Computed values

We ran r2SCAN meta-GGA on Ba$_{2}$AuGe$_{3}$ (P-6m2) and found that its field gradient Vzz (Ba) is -4.92 ×10²¹ V/m², its field gradient's asymmetry (Ba) is 0.00, its quadrupole coupling size (Ba) is 28.1 MHz and its highest NQR line (Ba) is 14.0 MHz.
We ran r2SCAN meta-GGA on MgAg$_{5}$ (P-62m) and found that its interband ε2 (3 eV) is 1.4 and its interband ε2 (5 eV) is 3.8.
We ran r2SCAN+rVV10 shifted to the HSE06 gap on Rb3La2NpSe6 (C2/m) and found that its refractive index at long wavelengths is 2.22, its electronic permittivity is 4.92, its refractive index at 589 nm is 2.40, its birefringence at long wavelengths is 0.171, its birefringence at 589 nm is 0.321 and its onset of direct absorption at 1 per μm is 2.33 eV.
When Sr$_{3}$Cu$_{3}$Zn (Cmcm) is calculated with r2SCAN meta-GGA, the volume is 24.9 Å³ per atom.
When Ti2Pd4Au3 (C2/m) is calculated with r2SCAN meta-GGA, the colour CIELAB (L*) is 79, the colour CIELAB (a*) is 0.00, the colour CIELAB (b*) is -2 and the colour CIELAB (C*) is 2.
When LaIrSn$_{2}$ (Immm) is calculated with r2SCAN meta-GGA, the states at Fermi level with spin-orbit coupling is 0.40 per eV per atom.
When Mg$_{4}$Mo$_{2}$O$_{9}$ (C2/c) is calculated with r2SCAN+U, the mean Bader basin volume (Mg) is 4.7 Å³, the mean Bader basin volume (Mo) is 9.5 Å³ and the mean Bader basin volume (O) is 13.5 Å³.
When AmB$_{2}$O$_{4}$Cl (P-1) is calculated with r2SCAN meta-GGA, the nearest neighbours (B–O) is 1.32 Å, the nearest neighbours (Am–O) is 2.37 Å and the nearest neighbours (B–Cl) is 2.79 Å.
We ran r2SCAN meta-GGA on LiCa$_{2}$SiN$_{3}$ (P2$_{1}$/c) and found that its field gradient Vzz (Li) is 0.177 ×10²¹ V/m², its field gradient's asymmetry (Li) is 0.35, its quadrupole coupling size (Li) is 0.171 MHz, its highest NQR line (Li) is 0.087 MHz, its field gradient Vzz (Si) is 4.11 ×10²¹ V/m² and its field gradient's asymmetry (Si) is 0.59.
We ran r2SCAN meta-GGA on Sr$_{2}$Ag (C2/m) and found that its interband ε2 (3 eV) is 2.5 and its interband ε2 (5 eV) is 2.1.
We ran r2SCAN meta-GGA on Mg$_{3}$Rh$_{3}$CuZn$_{2}$ (P-62m) and found that its reflectance (450 nm) is 48 %, its reflectance (550 nm) is 53 %, its reflectance (633 nm) is 55 % and its reflectance (650 nm) is 56 %.
We ran r2SCAN meta-GGA on Ca$_{3}$MgGa (Pm-3m) and found that its interband ε2 (3 eV) is 7.0 and its interband ε2 (5 eV) is 3.2.